titanium dioxide (TiO₂) [I4₁/amd] (anatase structure, in shear on (011) along [100], other stresses relaxed) was studied in r2SCAN meta-GGA, where its distance between the Ti-O neighbours that the load stretches most (at 0% shear strain) equals 1.986 Å, its distance between the Ti-O neighbours that the load stretches most (at 1.4% shear strain) equals 1.986 Å, its distance between the Ti-O neighbours that the load stretches most (at 3.5% shear strain) equals 1.986 Å, its distance between the Ti-O neighbours that the load stretches most (at 7% shear strain) equals 1.986 Å, its distance between the Ti-O neighbours that the load stretches most (at 10.5% shear strain) equals 1.988 Å and its distance between the Ti-O neighbours that the load stretches most (at 12.2% shear strain) equals 1.990 Å.